formula	space group	system	theory	remark	result
Ta_Cu substitutional defect at the Σ5(210)[001] STGB in fcc Cu	-	boundary decorated with one Ta atom per 0.14 nm², elongated along its normal at 0 K with the cross-section held fixed, bicrystal cell of 30 sites, smallest width 3.6 Å, interboundary distance 12 Å	RPBE	not checked against measurements; usually a few % past an instability	ideal tensile strength (the highest normal stress) 16.4 GPa
pristine monoclinic HfO2(001)	-	surface Hf atom (bonded to 4 O, and to N of the adsorbate; 0.8 Å below the adsorbate-free surface's top heavy atom) beside reacted SiMe3(NHSiMe3) (split into C3H10NSi (on Hf) and C3H9Si (on O)), adsorbate coverage of 0.95 per nm²	PBEsol ΔSCF on r2SCAN+rVV10 geometries	its lab check passed, but had no case like this; the surface is metastable, as it has a lower form; other products may be lower; less sure for a transition metal in a compound	core-level Hf 4f7/2 binding-energy shift (relative to the substrate's own line) -0.02 eV
bare Si(111), with adatoms and rest atoms (2×2)	-	surface Si atom (bonded to 3 Si, and to S of the adsorbate; 0.2 Å above the adsorbate-free surface's top heavy atom) beside reacted EtSH (split into C2H5S (on Si) and H (on Si)), adsorbate coverage of 0.65 per nm²	r2SCAN on r2SCAN+rVV10 geometries	the real surface's full reconstruction is left out; other products may be lower	Bader charge of Si (ground state) 0.73 e; Bader charge of Si (with the core hole, counting its charge) -0.38 e
ordered Hf0.5Zr0.5O2	#7	pair made of a vacancy on the O sublattice and a vacancy on the O sublattice (V_O–V_O), O sites coordinated by 2 Hf + 1 Zr (mean bond 2.11 Å) and by 2 Hf + 2 Zr (mean bond 2.19 Å), magnetic moment 1 μB for q = -1 and 0 μB for q = -2, q = -1 in its metastable geometry	HISS	one charge is never the lowest (negative U); this method missed its lab check	transition level above valence band (-1/-2) 5.61 eV; transition level below conduction band (-1/-2) 0.89 eV
MoOCl4(ads) → MoCl4(ads) + O(ads) on Mo(321) at a Cl precoverage of 7.2 nm⁻²	-	slab area 1.11 × 10⁻¹⁴ cm² per cell	optB88-vdW//rev-vdW-DF2	this method puts whole depositions too far uphill; an adsorbed state may be short-lived; it may split as it lands; the layer rearranges into a higher form than its reference, and a lower one may exist	reaction energy (each species adsorbed separately) -1.33 eV
PtF6/CH3CH2OH process for Pt, PtF6(g) + 3 CH3CH2OH(g) → Pt(s) + 3 CH3CHO(g) + 6 HF(g)	-	-	rev-vdW-DF2	this method missed its lab check, putting depositions too far uphill	electronic reaction energy -5.93 eV; reaction free energy with each gas at 1 bar (200 °C) -9.79 eV; reaction free energy with each gas at 1 bar (300 °C) -10.50 eV; reaction free energy with each gas at 1 bar (400 °C) -11.22 eV
clean RuO2(110)	-	etch step *OH + *OH → *O + H2O(g) (H2O forming from OH and a neighbouring OH; once the site has reacted with 2 HF), periodic surface cell, 1.18 nm² in area	r2SCAN+rVV10	not checked against measurements; a better way to the gas may need less; other bonds change too; r2SCAN+rVV10's magnetism here may be an artefact	desorption energy of the gaseous product 2.29 eV
amorphous mixed oxide of indium, gallium and zinc in the atomic proportions 1:1:2	-	O atom (bonded to 2 Ga and 1 Zn; 2.83 Å from the defect) at interstitial H (charge +1; as a hydroxyl; nearest metals Zn at 2.4 Å, Zn at 2.6 Å, Ga at 2.6 Å, In at 2.8 Å and Ga at 2.8 Å)	r2SCAN meta-GGA	not checked against measurements; a learned potential made the glass; without the cell's charged background, about 0.2 eV higher per unit of positive charge; with the core hole its sign may differ	initial-state O 1s binding-energy shift (relative to its element's mean in the defect-free film) 0.48 eV; initial-state O 1s binding-energy shift (relative to the same atom without the defect) 0.15 eV
α-cristobalite SiO2(101) slab bearing 4.9 single silanols (≡Si-OH) per square nanometer of surface	-	band of the antisymmetric C-H stretch of CH3 bonded to Si (4 modes per cell) at the reacting site after the step O-H* + SiMe3(OEt) → O-SiMe2(OEt)* + CH4, computational cell 1.6 nm² in area	rev-vdW-DF2	such values missed their lab check in r2SCAN+rVV10; the product may have lower forms	harmonic wavenumber (intensity-weighted mean) 3019 cm-1
BN	#186	B4 structure, fully relaxed (pure) shear in the (0001)[2-1-10] system	r2SCAN meta-GGA	-	shortest B-N distance (among the unstrained crystal's neighbours, at the highest stress) 1.48 Å; longest B-N distance (among the unstrained crystal's neighbours, at the highest stress) 1.70 Å
AlCl3 on Al/Ir-terminated IrAl(110) with 2.9 preadsorbed CH2CHCH2 per nm²	-	slab area 1.02 × 10⁻¹⁴ cm² per cell	rev-vdW-DF2	-	shortest bond from adsorbate Al to surface Ir 2.45 Å; shortest bond from adsorbate Cl to surface Ir 2.54 Å; longest Al-Cl bond length within the adsorbate 2.32 Å
the gas-phase abstraction MoHCp(CO)3 + Cl → MoCp(CO)3 + HCl	-	-	ωB97X-D3(BJ)	-	Hirshfeld charge on the Mo in the first product 0.32 e; Cl-H distance (new bond in the second product) 1.28 Å; Cl-H Mayer bond order (new bond in the second product) 0.99; Hirshfeld charge on the Cl in the second product -0.13 e
ferroelectric o-phase (Pca21) Hf0.5Zr0.5O2 (001) layer between two grounded Nb-terminated NbN (111) contacts	-	film thickness 8 cation planes, ordered cation arrangement, misfit strain taken up by rock-salt NbN, sharp interfaces, no domain walls, P measured from cubic fluorite	RPBE on r2SCAN+rVV10 geometries	not checked against measurements; an electrode reconstructed; a band edge may be pinned at the Fermi level	out-of-plane electric field in the film (negative if it opposes the polarization) -2.8 MV/cm
an extra Na atom in amorphous NbN	-	relaxed from the largest voids, mean over sites	RPBE on r2SCAN geometries	the same calculation in r2SCAN missed its lab check; a learned potential made the glass; the glass settled further at some sites; single hops understate the barrier to diffusion	barrier of the easiest single hop 1.60 eV
β-Si3N4(0001) with 6.0 NH2 and 6.0 NH per nm², then modified (NH2 replaced by F: 0.7 per nm²)	-	recoil ejection of SiF from the surface, single 21.81 eV recoil event, entire SiF fragment knocked perpendicularly away from the surface, initially held by 3 Si–N bonds with its Si atom 2.32 Å lower than the highest atom, lateral cell area 1.50 nm², 0 K	r2SCAN molecular dynamics	-	kinetic energy of the SiF along the normal (at 5.73 fs) 19.32 eV; kinetic energy of the SiF along the normal (at 11.62 fs) 14.94 eV; kinetic energy of the SiF along the normal (at 18.99 fs) 10.32 eV; kinetic energy of the SiF along the normal (at 27.11 fs) 7.41 eV; kinetic energy of the SiF along the normal (at 37.54 fs) 5.25 eV; kinetic energy of the SiF along the normal (at 47.81 fs) 3.89 eV
second transition state for cleavage of the Si–Ge bond in the SiGe cluster model Si(GeH3)(OH)2-GeH3 by OH⁻ in water	-	no further explicit waters, etchant at 1 mol/L, associative path; at this point: Si-Ge breaks	ωB97M-V/SMD//B3LYP-D4	-	Si-Ge Wiberg bond order (bond to the leaving group) 0.50; intrinsic atomic orbital charge on the central Si 1.41 e; intrinsic atomic orbital charge on the leaving Ge -0.18 e
TiSi2	#63	pair made of a vacancy on the Si sublattice and an interstitial N atom (V_Si–N_i), vacancy at the Si 4c site, NN shell Si at 2.38 Å	RPBE	not checked against measurements	formation energy relative to that of N's most stable site (extreme Ti-rich limit, where a native defect costs no energy) 0.00 eV; formation energy relative to that of N's most stable site (extreme Si-rich limit, where a native defect costs no energy) 1.34 eV; formation energy relative to that of N's most stable site (chemical potentials midway between their two extremes) 0.00 eV
MgZnSe2	P-4m2	Pd on Mg's site, an ordered alloy	r2SCAN+rVV10 with HSE06 band edges	a charge may not be stable	lowest stable charge -2 e
splitting of RuCl2(CO)3* into RuCl2(CO)2* + CO* on the mixed aluminum/ruthenium-terminated RuAl(110) surface	-	-	harmonic transition-state theory on r2SCAN+rVV10//rev-vdW-DF2	the same calculation in rev-vdW-DF2 missed its lab check on barriers; the barrier may be too low, as DFT didn't follow the whole path; it probably has a faster way to split; the slab's lower magnetic state isn't used	log10 of the forward rate constant in s⁻¹ (200 °C) 9.5; log10 of the forward rate constant in s⁻¹ (300 °C) 10.1; log10 of the forward rate constant in s⁻¹ (400 °C) 10.6; log10 of the backward rate constant in s⁻¹ (300 °C, per site at unit coverages) 2.7; log10 of the reaction probability per collision from the gas (300 °C) 0.0
4H-SiC	-	pair made of Si-site P and C-site B (P_Si–B_C), 4H polytype, charge +1, spin 1/2, on the quasi-cubic site of C and the quasi-cubic site of Si, about C1 symmetry, nucleus: C with 4 Si at 1.89 to 1.91 Å, 3.07 Å from the atom with the most spin, mean of 2 alike	r2SCAN on HSE06 geometries	-	net spin on the atom (in its Voronoi cell) 0.097 electrons
the gas-phase insertion Nb(CH3)3Cl2 + SiF2 → Nb(SiF2CH3)(CH3)2Cl2	-	-	ωB97X-D3(BJ)	-	reaction entropy at 298 K and 1 bar -180.9 J/(mol K); zero-point contribution to the reaction enthalpy 13.1 kJ/mol
interstitial W in a-SiCN:H with 21 at.% H	-	q = +2, midgap Fermi level, mean over the most stable site in each supercell	HSE06 on r2SCAN geometries	not checked against measurements; the glass is a bond-switching model; the guest binds to a flaw of the glass in some cells; the glass settled further in some cells	solution energy (against a free W atom) -4.54 eV
gaseous Si(CH3)2(N(CH3)2)(SCH3)	-	-	ωB97X-D3(BJ)	-	dipole moment 2.04 D
ZrSi2	#63	Si-site Ga (Ga_Si), energetically preferred site among the inequivalent ones	r2SCAN meta-GGA	not checked against measurements	solution energy (against bulk Ga and bulk Si) -0.17 eV
Ru(EtCp)2 adsorbed on hydroxylated hexagonal La2O3(0001), with 10.0 OH per nm²	-	coverage 0.83 per nm², intact	r2SCAN+rVV10	one of several forms of this termination; the surface is metastable, as it has a lower form	shortest bond from adsorbate H to surface La 2.89 Å; largest change in Ru-C bond length on adsorption 0.020 Å
B-for-Ni substitution in amorphous Ni55W45	-	average over sites	RPBE on r2SCAN geometries	not checked against measurements; a learned potential made the glass; only 2 sites gave a value; sites were chosen for an easy hop of the host's atom	barrier to hop into a neighbouring Ni vacancy 0.63 eV
In-Ga-O in the amorphous phase (In:Ga at. ratio 2:1)	-	O atom (bonded to 3 In at 2.06 to 2.11 Å), pristine, quenched model 4	r2SCAN meta-GGA	such values missed their lab check; a learned potential made the glass	quadrupole coupling C_Q of ¹⁷O 2.11 MHz; field-gradient asymmetry η 0.89
V_O containing one H in amorphous In_3Si_1Zn_2O_x	-	one H–Zn bond (1.68 Å) and one H–In bond (1.96 Å), first O neighbour of H at 2.69 Å, defect in the 0 charge state	r2SCAN meta-GGA	a learned potential made the glass	Bader charge of H -0.46 e
hexagonal MoTe2	-	Mo-site Li (Li_Mo)	r2SCAN+rVV10 with HSE06 band edges	such peaks were too low in GaN	emission peak if radiative (electron capture at charge 0) 0.64 eV
alpha-TeO2	P41212	Mn on Te's site	r2SCAN meta-GGA	-	local moment on the Mn atom (charge 0, in its PAW sphere) 2.69 μB; local moment on the Mn atom (charge -1, in its PAW sphere) 3.62 μB; local moment on the Mn atom (charge -2, in its PAW sphere) 4.46 μB
bond-breaking step CH3CH2OH* → CH3CHOH* + hydrogen adatom on rhodium (111) with a preadsorbed CH2CHCH2 density of 3.0 nm⁻²	-	slab area 1.01 × 10⁻¹⁴ cm² per cell	optB88-vdW//rev-vdW-DF2	the same calculation in rev-vdW-DF2 missed its lab check on clean surfaces' barriers	activation barrier from the adsorbed reactant 0.83 eV; reverse activation barrier from the separately adsorbed products 0.56 eV
AlN	-	pair made of a vacancy on the Al sublattice and N-site C (V_Al–C_N), total magnetic moment 1 μB for q = +3 and 0 μB for q = +2	HISS + one-dimensional multiphonon theory with HSE06 coupling	it has rearranged away from the named sites; the same atoms are lower as another defect; an unsure charge correction; the carrier changes its orbital on the way; from an extrapolated curve; the repulsion is overstated; such values missed their lab check badly, and real capture can be far faster	direct multiphonon capture cross-section at 300 K (hole capture at charge +2) 5.2e-21 cm²